Calculated properties

We ran SevenNet-0 (machine-learned potential) on Mg2LaTaO6 in R-3 and found that its enthalpy of formation is -2.94 eV/atom. We ran MN15-L on alpha-oxygen (O) and found that its magnetic moment per atom is 1.00 μB/atom. When Na2LiAgBe4Sb4 in C2/m, #12 is calculated with PBEsol, the bulk modulus K is 40 GPa. We ran HSE06 on BaAuO2 in P63/mmc, #194 ([0001]–[11-20] shear strain: +2.25%) (remark: doubtful: the run may have ended in a false, metastable or unconverged electronic or spin state; without LO-TO splitting) and found that its highest Γ-point phonon frequency is 768 cm-1. We ran r2SCAN on V2W2CN3 in Pmm2, #25 and found that its near-Fermi-level density of states (DOS, window half-width ≈ 0.2 eV) is 0.286 states/eV per atom. When Cu2MgGeTe4 in I-4, #82 is calculated with PET-MAD-S 1.6 (machine-learned potential), the lowest ω_opt(Γ) (< 0 if imaginary) is 53.50 cm-1. We ran r²SCAN+D3(BJ)-ATM on LuInNb2O8 in Cm (remark: doubtful: it includes the strain energy of another functional's geometry) and found that its enthalpy of formation is -2.91 eV/atom. When MgHg2Cl6 in C2/m, #12 is calculated with r²SCAN+D3(BJ), the calculated direct band gap is 2.841 eV.